Calculated properties

* rhombohedral Br1 Cl1 Cs1 Na1 O8 [No. 160]: MN12-SX strong optical absorption onset E_onset at 10 μm⁻¹ 7.455 eV, reflectivity R(λ = 589 nm) 5.184 %, refractive index at a wavelength of 589 nm 1.590, k at 589 nm 0.000, refractive index at a wavelength of 193 nm 1.769, k at 193 nm 0.006
* tetragonal Ba1 Cu2 Ge1 S4 [No. 121]: RS-DDH strong optical absorption onset E_onset at 10 μm⁻¹ 3.128 eV, reflectivity R(λ = 589 nm) 20.91 %, refractive index at a wavelength of 589 nm 2.685, k at 589 nm 0.000, refractive index at a wavelength of 193 nm 2.642, k at 193 nm 1.127
* CaCdMo2O8 [I-4], on the lattice of SrCaMo2O8: r2SCAN50 strong optical absorption onset E_onset at 10 μm⁻¹ 8.152 eV, reflectivity R(λ = 589 nm) 8.913 %, refractive index at a wavelength of 589 nm 1.851, k at 589 nm 0.000, refractive index at a wavelength of 193 nm 2.112, k at 193 nm 0.000
* K2SI3Br3 [Fmm2]: mTASK strong optical absorption onset E_onset at 10 μm⁻¹ 2.008 eV, reflectivity R(λ = 589 nm) 32.92 %, refractive index at a wavelength of 589 nm 3.513, k at 589 nm 0.762, refractive index at a wavelength of 193 nm 1.272, k at 193 nm 0.000
* cubic As4 Ge1 S8 [No. 216], at p = 1.5 GPa: r2SCAN strong optical absorption onset E_onset at 10 μm⁻¹ 1.871 eV, reflectivity R(λ = 589 nm) 38.46 %, refractive index at a wavelength of 589 nm 4.120, k at 589 nm 0.753, refractive index at a wavelength of 193 nm 1.643, k at 193 nm 2.183
* trigonal Mg4 O8 Si1 Sn1 [No. 156]: r2SCAN strong optical absorption onset E_onset at 10 μm⁻¹ 4.523 eV, reflectivity R(λ = 589 nm) 7.856 %, refractive index at a wavelength of 589 nm 1.779, k at 589 nm 0.000, refractive index at a wavelength of 193 nm 1.715, k at 193 nm 0.174
* CsRbI2O6 [Pm], on the lattice of CsKI2O6: r2SCAN strong optical absorption onset E_onset at 10 μm⁻¹ 3.891 eV, reflectivity R(λ = 589 nm) 11.31 %, refractive index at a wavelength of 589 nm 2.013, k at 589 nm 0.000, refractive index at a wavelength of 193 nm 1.828, k at 193 nm 0.692
* monoclinic Br8 Sn1 Sr2 [No. 12]: r2SCAN strong optical absorption onset E_onset at 10 μm⁻¹ 3.150 eV, reflectivity R(λ = 589 nm) 14.09 %, refractive index at a wavelength of 589 nm 2.182, k at 589 nm 0.186, refractive index at a wavelength of 193 nm 2.415, k at 193 nm 0.914